First-principles data

Crystal	Symmetry	System	Method	Remark	Result
ScAgP2O7	C2	neutral Cu_i defect, 33-atom cell	TM	-	computed largest gap near EF 1.952 eV; computed E_gap (HOMO-LUMO) 0.000 eV
ordered GaSe0.5S0.5	Pm	nanosheet, 2 layers	rVV10	-	IP 5.79 eV
Li2IrCl6	R-3	-	vdW-DF	doubtful: the smearing may have much effect on the result	net magnetization 0.05 μB/atom
zinc metasilicate	R3m	In_Zn defect, 1 in 7	DFT-HSE06	-	computed largest gap near EF 3.575 eV; computed E_gap (HOMO-LUMO) 0.000 eV
Ag2Cu2TeO6	C2/m	(010) surface, 8.8 Å film	DFT-HSE06	not the ground state	surface energy σ 0.87 J/m²
ordered Cd0.75Zn0.25S	P3m1	neutral V_Cd defect (site 1 of 6), 48-atom cell	DD-RSH-CAM	-	computed largest gap near EF 1.831 eV; computed E_gap (HOMO-LUMO) 0.000 eV
ordered Hf0.4Zr0.6C	C2/m	(100) facet, 9.5 Å film	DFT-HSE06	-	electron work function 3.49 eV
tetragonal SrHfO3	I4/mcm	Cd substituting for Sr, 1 in 8	DFT (LDA)	doubtful: it includes the strain energy of another functional's geometry	substitution energy E_sub 5.10 eV